Crystal, Symmetry, Case, Method, Result
Al2FeIr, No. 123, 193Ir Mössbauer resonance, r2SCAN, QS(Ir) 2.31 mm/s; zz component of the Ir electric-field-gradient tensor in its principal axis system 15.0 ×10²¹ V/m²; asymmetry parameter of the electric field gradient at Ir 0.00
AuAs2, C2/c, 197Au Mössbauer spectrum, r2SCAN, QS(Au) 3.59 mm/s; zz component of the Au electric-field-gradient tensor in its principal axis system 33.7 ×10²¹ V/m²; asymmetry parameter of the electric field gradient at Au 0.15
IrNb3S8, No. 12, 193Ir Mössbauer resonance, r2SCAN+rVV10, QS(Ir) -1.85 mm/s; zz component of the Ir electric-field-gradient tensor in its principal axis system -12.0 ×10²¹ V/m²; asymmetry parameter of the electric field gradient at Ir 0.08
AuNSc2Ti, No. 123, 197Au Mössbauer resonance, r2SCAN, QS(Au) 0.59 mm/s; zz component of the Au electric-field-gradient tensor in its principal axis system 5.54 ×10²¹ V/m²; asymmetry parameter of the electric field gradient at Au 0.00
FeCo4Ir, P4/mmm, 193Ir Mössbauer spectrum, r2SCAN, QS(Ir) 0.72 mm/s; zz component of the Ir electric-field-gradient tensor in its principal axis system 4.65 ×10²¹ V/m²; asymmetry parameter of the electric field gradient at Ir 0.00
AuLaSr, No. 63, 197Au Mössbauer resonance, r2SCAN, QS(Au) -1.67 mm/s; zz component of the Au electric-field-gradient tensor in its principal axis system -15.3 ×10²¹ V/m²; asymmetry parameter of the electric field gradient at Au 0.42
Y2Au, Cmc21, 197Au Mössbauer spectrum, r2SCAN, QS(Au) 2.24 mm/s; zz component of the Au electric-field-gradient tensor in its principal axis system 19.7 ×10²¹ V/m²; asymmetry parameter of the electric field gradient at Au 0.68
CeIrSi, No. 198, 193Ir Mössbauer resonance, r2SCAN, QS(Ir) 5.67 mm/s; zz component of the Ir electric-field-gradient tensor in its principal axis system 36.8 ×10²¹ V/m²; asymmetry parameter of the electric field gradient at Ir 0.00